Simulation summary

- hydroxylated monoclinic HfO2(-111), with 2.3 terminal OH and 2.3 bridging OH per nm², reaction MoF6 → MoF5* + F*, 1.31 nm² cell: rev-vdW-DF2//r2SCAN+rVV10 (remark: r2SCAN+rVV10 missed its lab check on barriers; a higher saddle may lie on the way; an unconfirmed saddle; other bonds change too) ETS − E(separated reactants) -1.25 eV
- amorphous SiO2 with 4.1 OH per nm², reaction [C6H5O]* + MoCl5 → Cl* + [C6H5O]MoCl4 at a full inhibitor layer of phenol (bound by phenol + OH* → C6H5O* + H2O; 4.1 per nm²), less one molecule per cell,, 1.45 nm² cell: optB88-vdW//r2SCAN+rVV10 (remark: not checked against measurements; an unconfirmed saddle; one patch of a glass that a learned potential made; the slab has a lower form) ETS − E(separated reactants) 0.63 eV, ΔE‡ (from the adsorbed state) 1.50 eV
- pristine TiN(100), reaction Mo(CO)6 → Mo(CO)5* + CO* at a full inhibitor layer of 3-hexyne (bound by hexyne → C6H9* + ½ H2; 2.8 per nm²), at a gas pressure of 10 Pa, in a 1.78 nm² simulation cell: transition-state theory on r2SCAN+rVV10 (remark: not checked against measurements; from a constrained structure, not a true saddle; its electronic state is in doubt; the product can fall back, so it assumes a further step that takes 1 s; with estimated vibrations) log10 of the net rate per site in s⁻¹ at 150 °C, for this reaction in the absence of competing ones -17.2, log10 of the net rate per site in s⁻¹ at 250 °C, for this reaction in the absence of competing ones -16.9, log10 of the net rate per site in s⁻¹ at 350 °C, for this reaction in the absence of competing ones -16.7
- clean W(110), reaction HfCl4 → HfCl3* + Cl* at a full inhibitor layer of CF3C2H4SH (bound by CF3C2H4SH → C3H4SF3* + ½ H2; 6.1 per nm²), at a gas pressure of 10 Pa, in a 1.48 nm² simulation cell: transition-state theory on rev-vdW-DF2//r2SCAN+rVV10 (remark: not checked against measurements; a higher saddle may lie on the way; a product has no bond to the surface, and might desorb; an inhibitor lifts off the surface, over an unknown barrier; from a constrained structure, not a true saddle; includes a rearrangement of the surface; the inhibitors move aside, over an unknown barrier; the top may be a constrained point on the way into the layer; with estimated vibrations) log10(k_rev/s⁻¹) at 250 °C -11.2
- clean Ru(0001), reaction [C6H12BO2]* + Ru(tmm)(CO)3 → [C6H12BO2]Ru(tmm)(CO)2* + CO (Ru(tmm)(CO)3 = tricarbonyl(trimethylenemethane)ruthenium) at a full inhibitor layer of pinacolborane (bound by HBpin → BC6H12O2* + ½ H2; 2.5 per nm²), at a gas pressure of 10 Pa, in a 1.57 nm² simulation cell: transition-state theory on rev-vdW-DF2//r2SCAN+rVV10 (remark: not checked against measurements; a structure isn't fully relaxed; from a constrained structure, not a true saddle; the final products' energy is unknown; with estimated vibrations) log10 of the net rate per site in s⁻¹ at 150 °C, for this reaction in the absence of competing ones -37.5, log10 of the net rate per site in s⁻¹ at 250 °C, for this reaction in the absence of competing ones -30.5, log10 of the net rate per site in s⁻¹ at 350 °C, for this reaction in the absence of competing ones -25.8
- bare Cu(111), bis(ethylcyclopentadienyl)ruthenium adsorbed on a full inhibitor layer of (dimethylamino)dimethyl(octyl)silane (bound by SiMe2(nOct)(NMe2) → SiC12H28N* + ½ H2; 1.3 per nm²), 1.48 nm² cell: r2SCAN+rVV10 d_min(H_molecule–H_inhibitor) 2.15 Å, height of the precursor Ru atom above the topmost heavy atom of the undisturbed layer 1.9 Å, q_Bader of the adsorbed molecule 0.00 e